Simulation summary

At the r2SCAN+rVV10 level, NaBr11 (space group P-1) shows a field gradient Vzz (Na) of -0.27 ×10²¹ V/m², a field gradient's asymmetry (Na) of 0.37, a quadrupole coupling size (Na) of 0.690 MHz and a highest NQR line (Na) of 0.353 MHz.

At the DFT-r2SCAN level, Zr4AlGe7 (space group I-4m2) shows a reflectance (450 nm) of 55 %, a reflectance (550 nm) of 56 %, a reflectance (633 nm) of 56 % and a reflectance (650 nm) of 57 %.

According to DFT-HSE06, C20H16N4O16Pr2 (space group P-1) (remark: 4f levels left out) has a calculated least direct gap of 4.40 eV.

According to DFT-r2SCAN, monoclinic double perovskite Sr2InNbO6 has a shear modulus of 78.4 GPa, a Young's modulus of 202 GPa, a Poisson ratio of 0.29, a density of 5.92 g/cm³, a hydrostatic bulk modulus of 159 GPa and a universal anisotropy index of 0.03.

At the r2SCAN+rVV10 shifted to the HSE06 gap level, ordered Hg0.5Cd0.5Se (space group Cm) shows a calculated onset above band gap of 0.04 eV, an onset of direct absorption at 10 per μm of 2.23 eV, a direct absorption at 589 nm of 9.3 per μm and an efficiency of an ideal solar cell 0.5 μm thick by direct absorption of 21.3 %.

According to DFT-r2SCAN, CsLiTiS3 (space group Cmcm) has an electron density of states mass of 1.4 m_e, an effective density of conduction states at 300 K of 4.1e+19 per cm³, a distance to the next conduction band of 0.77 eV, a hole mass of 1.0 m_e, a hole density of states mass of 2.7 m_e and an effective density of valence states at 300 K of 1.1e+20 per cm³.

According to DFT-r2SCAN, Zr6RhP2 (space group P-62m) has an interband ε2 (0.5 eV) of 66, an interband ε2 (0.75 eV) of 44, an interband ε2 (1 eV) of 38, an interband ε2 (1.25 eV) of 35, an interband ε2 (1.5 eV) of 34 and an interband ε2 (2 eV) of 22.

According to DFT-r2SCAN, YCo2Sn2 (space group P21/m) has a volume of 19.3 Å³/atom.